Q: What does r2SCAN meta-GGA give for a Σ19(116) grain boundary in Mo, second form, with C in hole 1?
A: The average segregation energy per defect is -1.50 eV, the EGB is 1.43 J/m^2, the GB excess volume is 0.303 Å and the specific grain boundary resistance is 0.918 fΩ m².